First-principles data

Calculations on Ga4AlP2As3 [R3m] (biaxial ε∥ = -3%, (0001) plane) with LDA yield a theoretical E_gap of 0.86 eV. With MACE-MPA-0+D3(BJ) (machine-learned potential), we obtain for MgCdZn2Se4 [I-42m] a volume of 25.0 Å³/atom. Calculations on ordered InP0.4As0.6 [C2] with SevenNet-0 (machine-learned potential) yield a B0 of 47 GPa. With MS-PBEl, we obtain for La2NiPd3As4 [C222] (remark: doubtful: it includes the strain energy of another functional's geometry) an E_form of -0.94 eV/atom.